First-principles data

* C2 Hf1 Zr1 (P4/mmm, no. 123): r²SCAN phonon-limited resistivity at 300 K along the best direction 15.78 μΩ cm
* Sn2 Ti1 (Fddd, no. 70): PBEsol phonon-limited resistivity at 300 K along the best direction 44.06 μΩ cm, ratio of the highest to the lowest resistivity by direction 2.04, phonon-limited resistivity at 77 K by Ziman's formula 9.82 μΩ cm, rise of the phonon-limited resistivity with temperature at 300 K 0.356 % per K, Drude lifetime of the electrons at 300 K 7.3 fs, plasma energy in PBEsol 3.55 eV
* N1 Ti3 Zn1 (Cmcm, no. 63): r²SCAN phonon-limited resistivity at 300 K along the best direction 23.83 μΩ cm
* La1 Nb1 Si1 (P4/nmm, no. 129): r²SCAN phonon-limited resistivity at 300 K along the best direction 43.40 μΩ cm
* Au3 Rb1 Sn4 (P4/mmm, no. 123): PBEsol phonon-limited resistivity at 300 K along the best direction 18.12 μΩ cm, ratio of the highest to the lowest resistivity by direction 3.52, phonon-limited resistivity at 77 K by Ziman's formula 5.31 μΩ cm, rise of the phonon-limited resistivity with temperature at 300 K 0.341 % per K, Drude lifetime of the electrons at 300 K 7.7 fs, plasma energy in PBEsol 5.18 eV
* Bi1 O2 Sc2 (I4/mmm, no. 139): PBEsol phonon-limited resistivity at 300 K along the best direction 23.41 μΩ cm, ratio of the highest to the lowest resistivity by direction 171.78, phonon-limited resistivity at 77 K by Ziman's formula 8.49 μΩ cm, rise of the phonon-limited resistivity with temperature at 300 K 0.338 % per K, Drude lifetime of the electrons at 300 K 5.6 fs, plasma energy in PBEsol 4.99 eV
* Ge1 La1 Ru1 (P4/nmm, no. 129): r²SCAN phonon-limited resistivity at 300 K along the best direction 54.53 μΩ cm
* Pd4 Si1 (Cmmm, no. 65): r²SCAN phonon-limited resistivity at 300 K along the best direction 5.49 μΩ cm